First-principles data

RPBE ΔSCF on r²SCAN+rVV10 geometries gives a Si atom (bonded to 3 N and H) of intact adsorbed SiH(NMe2)3 on Ir(111), with a quarter layer of O in fcc hollows (2×2) (coverage 0.98 per nm²) (remark: not checked against measurements; at best metastable, as a reacted form is lower) a core-level Si 2p3/2 binding-energy shift (relative to Si bonded to H and 3 N in gaseous SiH(NMe2)3, after adding the adsorbate-free surface's work function) of 0.35 eV. PBE0-D3(BJ)//ωB97X-D3(BJ) predicts that the gas-phase dissociative electron attachment e⁻ + LaOCl → LaO + Cl⁻ (remark: not checked against measurements) has a thermochemical threshold energy at 0 K of 1.36 eV. DD-PBE0 on HSE06 geometries gives In on Si's site next to Zn on Si's site in diamond cubic Si [Fd-3m] (charge 0, spin 1/2, about Cs symmetry, nucleus: Si with 3 Si at 2.33 to 2.37 Å and 1 Zn at 2.38 Å, with the most spin, mean of 2 alike) (remark: the cell is far too small for this state) a net spin on the atom (in its Voronoi cell) of 0.091 electrons. ωB97M-V/SMD//B3LYP-D4 gives the aqueous Al(OH)2(H2O)-OAl(OH)2(H2O) + H3PO4 reaction (Al–O cleavage, Al2O3 cluster model) (3 additional explicit water molecules, 1 M etchant, alternative to the lowest pathway found, incoming group binds to the metal first) (remark: this method missed its lab check; the metal has fewer neighbors than in many solids, so may react far more easily than its film; the metal may hold too few waters; ωB97M-V's barriers on metals are below measured ones; forms with a further bridge, which can be much lower, were left out) a Gibbs energy barrier at 25 °C (largest rise from the reactants or any minimum reached first) of 51.7 kJ/mol.